Computed values

With r2SCAN, we obtain for interstitial Mn in InAlP2 (P-4m2) (remark: a lower state may be missing) an unpaired electron number in the q = +2 state of 5, an unpaired electron number in the q = +1 state of 4, an unpaired electron number in the q = 0 state of 3, a local magnetic moment on the Mn atom in charge state +2, within its PAW sphere of 3.99 Bohr magnetons, a local magnetic moment on the Mn atom in charge state +1, within its PAW sphere of 3.61 Bohr magnetons and a local magnetic moment on the Mn atom in charge state 0, within its PAW sphere of 3.15 Bohr magnetons.